amorphous SiO2 with one OH group to six Si (modelled as Si36O75H6), reaction Si-OH + HBr → Si-Br + H2O of one molecule with one Si-OH bond, at one 1.61 Å bond picked as typical, with the attacked Si bonded to 4 O, and the leaving O to 1 H and 1 Si at an angle of 121° to the bond by r2SCAN on r2SCAN+rVV10 geometries (remark: the same calculation in r2SCAN+rVV10 missed its lab check on reaction energies; the glass is a bond-switching model; includes a lasting rearrangement of the glass) => reaction energy (from the free gas and the empty glass, with the by-product removed to the gas, negative if favourable) 0.82 eV
AlP (F-43m) with Si on 3.12% of the Al sites (7.6×10²⁰ cm⁻³), periodic array of neutral dopants, at the undoped r2SCAN lattice, no spin-orbit coupling by HSE06 on r2SCAN geometries (remark: this method missed its lab check) => calculated change in the band gap (undoped host with as many electrons in jellium) -0.039 eV, optical effective mass (undoped host with as many electrons in jellium) 0.403 m_e, unscreened plasma energy (undoped host with as many electrons in jellium) 1.61 eV
HfZrO4 (hafnium zirconate) (space group No. 7), Rh at the Hf position, net spin 1 μB at charge 0 and 0 μB at charge -1 by DD-r2SCAN (remark: such values missed their lab check) => relaxation energy (charge 0, from the geometry of charge -1) 0.90 eV, Huang Rhys factor (charge 0, from the geometry of charge -1) 18, effective phonon energy (charge 0, along the 0/-1 configuration coordinate) 43 meV, relaxation energy (charge -1, from the geometry of charge 0) 0.94 eV, Huang Rhys factor (charge -1, from the geometry of charge 0) 20, effective phonon energy (charge -1, along the 0/-1 configuration coordinate) 40 meV
gas-phase dissociative ionization e⁻ + GaCpMe2 → GaCpMe + CH3⁺ + 2 e⁻ by CCSD(T)//ωB97X-D3(BJ) (remark: not checked against measurements) => thermochemical threshold energy at 0 K 12.96 eV
Hf0.5Zr0.5O2 with the antipolar Pbca structure, clamped to the polar phase's (011) plane at -1% biaxial strain, in its own lowest orientation, one quasi-random Hf16Zr16O64 cell by r2SCAN+rVV10 => mean Bader charge of Hf 2.73 e, mean Bader charge of Zr 2.69 e, mean Bader charge of O -1.35 e
2H-tungsten(IV) selenide (space group No. 194), complex of a W vacancy and O at the Se position, 2H polytype, at the measured lattice, charge -1, Cs symmetry, local vibrational mode: the 2nd highest of 4, an asymmetric W-O-W stretch by RPBE (remark: the ground state's spin is unsure) => harmonic wavenumber 450 cm-1
pre-fluorinated wurtzite ZnO(10-10) (rearranged, F-bearing) that has lost 1.5 O/nm² and gained 2 F in place of each lost atom, reaction O(surface) + F2(g) → 2 F(surface) + 1/2 O2(g), 1.34 nm² cell by rev-vdW-DF2//r2SCAN+rVV10 (remark: not checked against measurements; a rebuilt layer, which a real surface needn't reach) => mean reaction energy (from zero up to this coverage) -3.55 eV
tetragonal MgZnSe2 (space group No. 115), Ba at the Zn position, an ordered alloy by r2SCAN+rVV10 => distance from the Ba atom to its nearest neighbour, Se (charge +1) 3.04 Å, displacement of the Ba atom from the lattice site (charge +1) 0.44 Å
pre-reaction complex of the gas-phase protolysis TaF4I + HI → TaF3I2 + HF, singlet by ωB97X-D3(BJ) => H-F distance (bond that the reaction forms) 2.86 Å, H-F Mayer bond order (bond that the reaction forms) 0.00
hexagonal La2O3 (space group P-3m1), Hf on La's site next to Hf on La's site, in its lowest form at each charge by HSE06 (remark: not checked against measurements) => change in formation energy at a hydrostatic volume change of -1.5% (charge 0) -51 meV, change in formation energy at a hydrostatic volume change of +1.5% (charge 0) 15 meV, change in formation energy at -2% biaxial strain in the (001) plane (charge 0) -448 meV, change in formation energy at +2% biaxial strain in the (001) plane (charge 0) 262 meV, change in formation energy at -1% strain under uniaxial stress along [100] in the most favourable orientation (charge 0) -86 meV, change in formation energy at +1% strain under uniaxial stress along [100] in the most favourable orientation (charge 0) -67 meV
clean Ir(111) surface, C atom (bonded to H and 2 C, and to Ir of the surface; C-C 1.48 to 1.52 Å, C-surface Ir 2.12 Å; one of 3 alike) of intact adsorbed CpH, coverage 0.98 per nm² by RPBE ΔSCF on r2SCAN+rVV10 geometries (remark: not checked against measurements) => core-level C 1s binding-energy shift (relative to C bonded to H and 2 C in gaseous CpH, a mean over 3 such atoms, after adding the adsorbate-free surface's work function) -1.02 eV
a shorted capacitor of wurtzite AlN (0001) between WSi2(110) electrodes, 8 cation planes thick, tetragonal WSi2 strained to fit the film, abrupt single-domain model, polarized from bottom to top, with one N vacancy in the outermost layer at the bottom interface, one per 75 Å², neutral cell, planes counted from the interface that the polarization points away from by r2SCAN+rVV10 (remark: not checked against measurements; an electrode reconstructed) => mean cation Bader charge in cation plane 7 2.40 e, mean cation Bader charge in cation plane 8 2.26 e
an extra La atom in amorphous W39Si23N38, relaxed from the largest voids, mean over sites by r2SCAN (remark: this method missed its lab check; a learned potential made the glass; the glass settled further at some sites; some hops end in hardly any well; single hops understate the barrier to diffusion) => barrier of the easiest single hop 3.81 eV
monoclinic hafnium dioxide, Rh at the Hf position, charge +2, spin 3/2, about C1 symmetry, nucleus: O with 1 Rh at 1.85 Å and 2 Hf at 2.25 to 2.45 Å, 1.85 Å from the atom with the most spin by HSE06 (remark: a lower, rearranged state exists) => principal ¹⁷O hyperfine value (smallest in size) 11.8 MHz, principal ¹⁷O hyperfine value (middle in size) -17.9 MHz, principal ¹⁷O hyperfine value (largest in size) -37.9 MHz, core-polarization part of the isotropic ¹⁷O hyperfine coupling 22.4 MHz
the reaction Me-amd* → CH3NC(CH3)NCH2* + H* on Ru(10-15) precovered with 23.6 B per nm², 1.35 nm² cell, Me-amd: N,N'-dimethylacetamidinate by harmonic transition-state theory on optB88-vdW//rev-vdW-DF2 (remark: the same calculation in rev-vdW-DF2 missed its lab check on clean surfaces' barriers; the surface itself rearranges; the barrier may be far too high, as the path may not begin at the reactant's lowest pose; the search may have missed a lower arrangement of the layer; the barrier may be too low, as DFT didn't follow the whole path) => log10 of the backward rate constant in s⁻¹ (300 °C, per site at unit coverages) -5.7
amorphous In-Zn oxide (In:Zn = 5:1), O atom (bonded to 4 In; 2.91 Å from the defect) at an O vacancy holding one H (charge +1; as H on metal; the missing O was bonded to 3 In; nearest metals In at 1.9 Å, In at 2.0 Å, In at 2.1 Å, In at 3.6 Å and In at 3.7 Å) by r2SCAN (remark: such values missed their lab check; a learned potential made the glass; the sign means little, as η is near 1) => quadrupole coupling C_Q of ¹⁷O -2.95 MHz, field-gradient asymmetry η 0.90
aqueous Ge(OH)-Si at a corner of a ten-atom cage cut from silicon and capped with H, as on a (111) face, with Si elsewhere, before any attack on the bond shown by the dash by B3LYP-D4/C-PCM => Ge-Si distance (bond to the leaving group) 2.397 Å
non-crystalline Ga-Zn oxide of metal composition Ga:Zn = 1:1, O atom (of a hydroxyl; neighbours Ga at 1.87 Å (which has 4 O), Zn at 2.04 Å (4 O); H at 0.967 Å; 0.97 Å from the defect) at an O vacancy holding two H (charge +2; as one H on metal and a hydroxyl; the missing O was bonded to 2 Ga and 1 Zn; nearest metals Zn at 1.7 Å, Ga at 1.8 Å, Ga at 3.0 Å, Ga at 3.1 Å and Ga at 3.6 Å) by LAK ΔSCF on r2SCAN geometries (remark: a learned potential made the glass; includes a lasting rearrangement of the glass; without the cell's charged background, about 0.2 eV higher per unit of positive charge) => core-level O 1s binding-energy shift (relative to its element's mean in the defect-free film) 1.68 eV
P on Ge's site near the interface of pseudomorphic Si0.5Ge0.5 on Si(001), 3.5 Å into the Si0.5Ge0.5 from interface 1 by HISS (remark: one site in one model; shallow levels aren't counted) => stable charge across the gap of Si0.5Ge0.5 1 e
O vacancy near the interfaces of ZrO2 over SiO2 on Si(001), 1.0 Å into the amorphous ZrO2 from interface 3, the second interface of SiO2 with ZrO2, at a site bonded to 1 Si + 2 Zr by TASK (remark: one site in one model; shallow levels aren't counted) => stable charge across the gap of Si 0.00 e
non-crystalline In–Ga–Zn oxide with [In]:[Ga]:[Zn] = 2:1:3, O atom (bonded to 3 In and 1 Zn; 2.62 Å from the defect) at interstitial H (charge -1; as a hydroxyl; nearest metals Zn at 2.5 Å, In at 2.5 Å, Zn at 2.5 Å, Zn at 2.6 Å and In at 2.7 Å) by r2SCAN (remark: not checked against measurements; a learned potential made the glass; it may ionize in a larger cell; metals trap two of the electrons, and in HSE06 such forms are almost never as stable as charge +1; without the cell's charged background, about 0.2 eV higher per unit of positive charge; with the core hole its sign may differ) => initial-state O 1s binding-energy shift (relative to its element's mean in the defect-free film) 0.03 eV, initial-state O 1s binding-energy shift (relative to the same atom without the defect) -0.05 eV
cubic GaAl3P4 (space group No. 215), interstitial Fe, an ordered alloy, with the pure elements as reservoirs by rev-vdW-DF2 with HSE06 band edges (remark: a lower state may be missing; not checked against measurements) => formation energy with Fermi level in mid gap 2.14 eV, most stable charge with Fermi level in mid gap 1 e
non-crystalline In-Zn oxide of metal composition In:Zn = 1:5, Zn atom (bonded to 4 O; 3.95 Å from the defect) at an O vacancy holding one H (charge +1; as H on metal; the missing O was bonded to 4 Zn; nearest metals Zn at 1.9 Å, Zn at 2.0 Å, Zn at 2.1 Å, Zn at 3.1 Å and Zn at 3.1 Å) by r2SCAN (remark: not checked against measurements; a learned potential made the glass; without the cell's charged background, about 0.2 eV higher per unit of positive charge; with the core hole its sign may differ) => initial-state Zn 1s binding-energy shift (relative to its element's mean in the defect-free film) 0.24 eV, initial-state Zn 1s binding-energy shift (relative to the same atom without the defect) -0.04 eV
a-Al2O3-coated a-In3GaZn2O8, Al atom (bonded to 5 O at 1.79 to 1.94 Å; 2.3 Å from the defect's centre; 5.5 Å into the amorphous Al2O3 from the other interface) at an O vacancy (charge 0; 4.2 Å into the amorphous Al2O3 from the interface) in a stack by r2SCAN ΔSCF on HSE06 geometries (remark: atoms' shifts narrowly missed their lab check; one small model of the interface; the frozen core made Al's shifts 12% off in test molecules) => core-level Al 2p binding-energy shift (relative to the mean line inside the amorphous Al2O3 without the defect) -0.02 eV
rutile titanium(IV) oxide, Pd at the Ti position, net spin 1 μB at charge -1 and 2 μB at charge -2 by HSE06 (remark: a lower electronic state was found; depends on the cell's size; the host also self-traps holes; such barriers missed their lab check, and real ones can be far lower) => Marcus capture barrier (hole capture at charge -2) 0.18 eV
the reaction CH3C(CH2)CH3* → CH3C(CH)CH3* + H* on Ni(111) by harmonic transition-state theory on RPBE//rev-vdW-DF2 (remark: the reactant is unbound in this method, so this means little) => log10 of the forward rate constant in s⁻¹ (200 °C) 7.5, log10 of the forward rate constant in s⁻¹ (300 °C) 8.5, log10 of the forward rate constant in s⁻¹ (400 °C) 9.3
pristine α-Al2O3(1-102), etch step *AlF2 + HF(g) → *AlF2-F + H (on 1 O), where F is shared with Al (HF splitting its H-F bond; once the site has reacted with 2 HF), 1.22 nm² cell by HSE06-D3(BJ)//r2SCAN+rVV10 (remark: not checked against measurements; a barrierless path may exist; a higher saddle may lie on the way; the saddle covers only a later part of the step; the saddle covers only part of the step) => reverse barrier 0.17 eV
clean Co(0001) surface, surface Co atom (bonded to 9 Co, and to 2 C of the adsorbate; 0.1 Å above the adsorbate-free surface's top heavy atom; one of 2 alike) beside intact adsorbed Pt(MeCp)Me3, coverage 1.19 per nm² by r2SCAN ΔSCF on r2SCAN+rVV10 geometries (remark: its lab check passed, but had no case like this; at best metastable, as a reacted form is lower; about the mean of a spin-split line) => core-level Co 2p3/2 binding-energy shift (relative to the substrate's own line) -0.15 eV, initial-state part of the Co 2p3/2 shift (relative to the substrate's own line) -0.22 eV, final-state (screening) part of the Co 2p3/2 shift (relative to the substrate's own line) 0.07 eV
transition state of the gas-phase oxygen transfer Pt(CH3)2(CO)2 + N2O → PtO(CH3)2(CO)2 + N2, singlet path by ωB97X-D3(BJ) => magnitude of the imaginary frequency 566 cm-1, total Hirshfeld charge on the first reactant's atoms 0.24 e
hexagonal gallium mononitride, complex of a Ga vacancy and S at the N position, charge -1, spin 1/2, about C1 symmetry, nucleus: Ga with 4 N at 1.93 to 1.95 Å, 1.93 Å from the atom with the most spin by DD-PBE0 on HSE06 geometries (remark: the isotropic part lacks core polarization) => isotropic ⁶⁹Ga hyperfine coupling a -99.8 MHz, axial ⁶⁹Ga hyperfine coupling b (A∥ = a + 2b) 1.03 MHz
SiH2I2* → SiH2I* + I* on Cl-precovered, Si-terminated NiSi2(111) (8.7 Cl/nm²), 1.15 nm² cell by harmonic transition-state theory on rev-vdW-DF2 (remark: this method missed its lab check on clean surfaces' barriers; the surface itself rearranges; the barrier may be too high, as the path starts above the reactants' lowest state; the layer rearranges into a higher form than its reference, and a lower one may exist) => log10 of the forward rate constant in s⁻¹ (200 °C) -14.0, log10 of the forward rate constant in s⁻¹ (300 °C) -9.6, log10 of the forward rate constant in s⁻¹ (400 °C) -6.4
aqueous conversion of [Ir(C2H7NO)(H2O)4]³⁺ (octahedral, singlet, ligand bound by 1 alcohol OH and 1 amine N, protonated at coordinated alcohol O) to [Ir(C2H7NO)(H2O)5]³⁺ (octahedral, singlet, ligand bound by 1 amine N, protonated at alcohol O), balanced by liquid water; ligand, in any protonation state: ethanolamine by PBE0-D3(BJ)/SMD//B3LYP-D4 with no outer waters (remark: not checked against measurements) => standard Gibbs energy change at 25 °C 13.6 kJ/mol